| formula | system | functional | remark | Ea from the adsorbed state [eV] | ETS relative to the separated reactants [eV] |
|---|---|---|---|---|---|
| amorphous SiO2 surface bearing 4.1 OH groups per nm² | reaction O-H* + Mo(cht)(CO)3 → O-Mo(CO)3(cht·H)* (Mo(cht)(CO)3 = tricarbonyl(cycloheptatriene)molybdenum), 1.45 nm² of surface per supercell | optB88-vdW//r2SCAN+rVV10 | r2SCAN+rVV10 missed its lab check on barriers; a lower path may exist; one patch of a glass that a learned potential made; the slab has a lower form | 1.13 | -0.26 |